Simulation summary

intermetallic Cr3W2 (C2/m) / DFT (r2SCAN) / elastic Debye temperature 448.5 K
intermetallic ZrCo5 (F-43m) / DFT (r2SCAN) / elastic Debye temperature 381.3 K
FePTe (P21/c) / DFT (r2SCAN) / elastic Debye temperature 509.8 K
Ge2O6Zr (P-31m) / DFT (r2SCAN) / elastic Debye temperature 702.7 K
SrCa2YTe4 (strontium calcium yttrium telluride) (P2/m) / DFT (PBEsol) / elastic Debye temperature 240.0 K
La2Ni3MnSi4 (lanthanum nickel manganese silicide) (P-4m2), on the lattice of La2Ni3MnGe4 / DFT (r2SCAN) / elastic Debye temperature 389.4 K
NaLiNb2S4 (sodium lithium niobium sulfide) (P-3m1) / DFT (r2SCAN) / elastic Debye temperature 474.9 K
Zr2MoGe6 (C222) / DFT (PBEsol) / elastic Debye temperature 464.6 K
intermetallic Ti2WAl2 (C2/m) / hybrid DFT (HSE06) / elastic Debye temperature 431.7 K
TiRhCoGa (F-43m) / DFT (r2SCAN) (remark: not the ground state) / elastic Debye temperature 435.9 K
WTi4 (C2/m) / DFT (PBEsol) / elastic Debye temperature 336.4 K
intermetallic V2CrMo (P4/mmm) / DFT (PBEsol) / elastic Debye temperature 431.4 K
intermetallic RuIn2 (P4/mmm) / DFT (PBEsol) / elastic Debye temperature 318.3 K
RbPbAs (rubidium lead arsenide) (P63mc) / DFT (PBEsol) / elastic Debye temperature 149.4 K
CdZn4Se3Te2 (Cm) / DFT (PBEsol) / elastic Debye temperature 230.6 K
AlAsB3P3 (Pmm2) / PET-MAD-S 1.6 (machine-learned potential) / elastic Debye temperature 731.2 K
intermetallic Mn4Co3Ni (Amm2) / DFT (PBEsol) / elastic Debye temperature 522.8 K
Ba4CuAgSi6 (barium copper silver silicide) (Fmm2) / DFT (PBEsol) / elastic Debye temperature 321.6 K
TaCr2Co5 (Cmmm) / DFT (r2SCAN) / elastic Debye temperature 508.0 K
intermetallic NbMoAuAl5 (Pmm2) / DFT (r2SCAN) / elastic Debye temperature 488.0 K
ScCr2AlO6 (scandium chromium aluminum oxide) (R3) / DFT (r2SCAN) / elastic Debye temperature 780.3 K
BaSr3S4 (barium strontium sulfide) (P4/mmm) / DFT (r2SCAN) / elastic Debye temperature 312.1 K
Al2NP (Cm) / PET-OMat-S (machine-learned potential) / elastic Debye temperature 659.8 K
Ca2Ga4LaSi4Y (C2/m) / DFT (PBEsol) / elastic Debye temperature 372.0 K
Mo6C5 (molybdenum carbide) (C2/m) / DFT (r2SCAN) / elastic Debye temperature 514.0 K
Nb2PtSi2 (niobium platinum silicide) (Immm) / DFT (PBEsol) / elastic Debye temperature 466.3 K
FH5Rb2Sn (I4mm) / DFT (r2SCAN) / elastic Debye temperature 191.6 K
BaOSe2Si (P212121) / DFT (PBEsol) / elastic Debye temperature 212.9 K
intermetallic MoNi2Ga (P4/mmm) / DFT (PBEsol) / elastic Debye temperature 444.5 K
intermetallic WRuNi2 (I4/mmm) / DFT (PBEsol) / elastic Debye temperature 437.7 K
TaNiSi2 (tantalum nickel silicide) (Cmcm) / DFT (r2SCAN) / elastic Debye temperature 401.7 K
intermetallic Ti3Ga3Al2 (Pmmm) / hybrid DFT (HSE06) / elastic Debye temperature 518.8 K